First-principles data

DFT (PBEsol) gives GaAlN2 in P-4m2 (remark: without LO-TO splitting) a highest Γ-point phonon frequency of 767 cm⁻¹.

DFT (PBE) gives diamond-cubic Ge (remark: without LO-TO splitting) a highest Γ-point phonon frequency of 274 cm⁻¹. In the lab, Ge (Fd-3m) shows a highest zone-centre phonon of 300.7 cm⁻¹ (diamond, single crystal, 298 K, Raman scattering).

DFT-LDA gives tetragonal Ta3Mo in P4/mmm (-2.25% biaxial strain in the (001) plane) (remark: without LO-TO splitting) a highest Γ-point phonon frequency of 216 cm⁻¹.

DFT (PBEsol) gives cubic TaIr3 in Pm-3m (on the lattice of HfIr3) (remark: without LO-TO splitting) a highest Γ-point phonon frequency of 166 cm⁻¹.

r2SCAN meta-GGA gives B2 ScAl (remark: without LO-TO splitting) a highest Γ-point phonon frequency of 297 cm⁻¹.

DFT (PBE) predicts that orthorhombic InGaAlSb3 in Imm2 (remark: without LO-TO splitting) has a highest Γ-point phonon frequency of 306 cm⁻¹.

SevenNet-0 (machine-learned potential) gives trigonal WVN2 in P-3m1 (remark: without LO-TO splitting) a highest Γ-point phonon frequency of 603 cm⁻¹.

DFT (PBEsol) predicts that rocksalt AgF in Fm-3m (remark: without LO-TO splitting) has a highest Γ-point phonon frequency of 194 cm⁻¹. In experiments on it, the zone-centre TO phonon is 176 cm⁻¹ (low temperature).